Calculations on Cu on Ge's site in diamond-cubic Ge in Fd-3m (at the measured lattice, charge -2, spin 1/2, about Cs symmetry, nucleus: Ge with 4 Ge at 2.45 Å, 4.09 Å from the atom with the most spin, mean of 3 alike) with PBEsol on HSE06 geometries (remark: probably depends on the cell's size; sensitive to the k-mesh; the isotropic part lacks core polarization) yield an isotropic ⁷³Ge hyperfine coupling a of -4.02 MHz and an axial ⁷³Ge hyperfine coupling b (A∥ = a + 2b) of -1.05 MHz. With DD-PBE0 on HSE06 geometries, we obtain for the F_O–Ge_Al complex in alpha-Al2O3 (charge +1, spin 1/2, about C1 symmetry, nucleus: Ge with 5 O at 1.88 to 2.13 Å, part of the defect and with the most spin) (remark: this charge is never the stable one; the isotropic part lacks core polarization) an isotropic ⁷³Ge hyperfine coupling a of -1284 MHz and an axial ⁷³Ge hyperfine coupling b (A∥ = a + 2b) of -12.9 MHz.